Computed values

- Al2In3GaN2As4 [Cm]: DFT (r2SCAN) mean nearest-neighbor distance dNN(In) 2.327 Å, mean nearest-neighbor distance dNN(Al) 2.058 Å
- Hf6CuZn5 [Immm], (001) surface, 13.8 Å film: rev-vdW-DF2 workfunction 4.51 eV
- monoclinic Ga4BaO7 [#15]: DFT-LDA (remark: doubtful: it includes the strain energy of another functional's geometry) formation energy -2.41 eV per atom
- trigonal Ti2SiMoC4 [#156]: DFT (r2SCAN) lattice constant a 3.229 Å, c-axis lattice parameter 21.82 Å
- orthorhombic Al2CuIr [#67], aluminum-site tin (12-fold site), 1/24 substitution: DFT (r2SCAN) ΔE_sub 2.68 eV
- rhombohedral GaPd6Ba2As [#166]: PET-MAD-S 1.6 (machine-learned potential) bulk modulus B0 91 GPa
- trigonal Al2Ta5TiC4 [#164], neutral aluminum vacancy defect, pure-element reservoirs, 48-atom supercell: PET-MAD-S 1.6 (machine-learned potential) energy of formation 2.94 eV
- monoclinic GeBiSbTe4 [#6]: hybrid DFT (HSE06) calculated smallest valence-to-conduction band gap at the same k-point 0.498 eV [measured: GeBiSbTe4 (trigonal, R-3m): band gap = 0.2 eV]
- ordered GaTe0.25Se0.25S0.5, two-dimensional crystal: DFT-LDA me* 0.20 m₀
- ZnSeF [C2], (100) surface, 17.0 Å film: MVS ionization energy 6.06 eV
- monoclinic ordered Al4P2.5As0.5Bi [#6]: vdW-DF2 (remark: doubtful: it includes the strain energy of another functional's geometry) ΔE_mix vs. Pm Al8P5As3 and Pm Al8P5Bi3 14.66 meV per atom
- Mn2Rh3Ge, (010) film, about 13 Å thick (on the ordered crystal's own axes), with Fe for the outermost Mn: HSEsol magnetization M 1.60 μ_B/atom
- ZrSn3S4Se4 [C2/m]: hybrid DFT (HSE06) (remark: doubtful: it includes the strain energy of another functional's geometry) formation energy -0.64 eV per atom
- HfZr3Sn2N2 [P3m1], Ti substituting for Zr (site 1 of 3), 1 in 12: PET-OMat-S (machine-learned potential) ΔE_sub 0.29 eV
- GaAl3As3Sb [Amm2]: DFT (r2SCAN) lattice constant a 4.107 Å, length of lattice vector b 8.213 Å, c-axis lattice parameter 11.61 Å
- (110) orthorhombic RuNb3 surface [#63], film thickness 10.4 Å: mBEEF calculated Eg 0.00 eV
- tetragonal germanium(IV) sulfide [#122], germanium-site ruthenium, 1/10 substitution: DFT-LDA calculated energy separation between the highest filled and lowest empty states 0.367 eV
- tetragonal SnPbSe2 [#129], selenium-site chlorine (next to 1 Pb and 5 Sn), doped with 25% chlorine: hybrid DFT (HSE06) calculated energy separation between the highest filled and lowest empty states 0.000 eV
- vanadium, thin (111)-oriented layer, ~8 Å thick: hybrid DFT (HSE06) workfunction 3.95 eV
- jimboite (Mn3B2O6): DD-r2SCANH (remark: not the ground state) calculated largest spacing between adjacent energy levels near the Fermi level 4.538 eV, calculated energy separation between the highest filled and lowest empty states 4.538 eV, largest atomic spin magnetic moment 4.486 μB
- CsRbNa2Zn2S4 [C2]: hybrid DFT (HSE06) ΔE_mix vs. C2/c CsNaZnS2 and C2/c RbNaZnS2 2.295 meV per atom
- tetragonal GaZn2Sc [#123], gallium-site lead, 1/8 substitution: DFT (PBEsol) D(E) averaged from about 0.4 eV below to about 0.4 eV above EF 0.517 states/eV per atom
- Pb8S4Se3Te [P-1], neutral Te-on-Pb antisite (site 1 of 4), 32-atom cell: BEEF-vdW calculated energy separation between the highest filled and lowest empty states 0.200 eV
- orthorhombic PtSnS2Te2 [#44]: hybrid DFT (HSE06) (remark: doubtful) calculated Eg 0.24 eV
- rhombohedral Al3Cu2Ag3 [#160]: EAM (force field) cell volume per atom 15.8 Å3/atom
- hexagonal PdSrP [#187]: DFT-LDA (remark: doubtful) D(E) averaged from about 0.4 eV below to about 0.4 eV above EF 0.474 states/eV per atom
- hexagonal Hf5Si3 [#193]: optPBE-vdW D(E) averaged from about 0.4 eV below to about 0.4 eV above EF 0.516 states/eV per atom
- InSnBi [P3m1], (11-20) surface, 6.8 Å film: DFT (r2SCAN) mean nearest-neighbour (NN) spacing 3.086 Å, height difference between the highest and lowest nuclei in the film 5.261 Å, shortest interatomic distance 2.993 Å
- Be2Zn5S4Se3 [R3m], Sb substituting for Se (site 1 of 3), 1 in 9: hybrid DFT (HSE06) calculated largest spacing between adjacent energy levels near the Fermi level 1.717 eV, calculated energy separation between the highest filled and lowest empty states 0.000 eV
- NbWMn4 [F-43m], Ti substituting for W, 1 in 4: DFT (PBEsol) D(E) averaged from about 0.4 eV below to about 0.4 eV above EF 1.425 states/eV per atom, spin polarization near the Fermi level 0.84 %, largest atomic spin magnetic moment 0.226 μB
- NiAs-type palladium monotelluride, palladium-site selenium, 1/16 substitution: r2SCAN-L D(E) averaged from about 0.4 eV below to about 0.4 eV above EF 0.558 states/eV per atom
- tetragonal Co2SrPAs [#107]: MGGAC magnetization M 0.23 μ_B/atom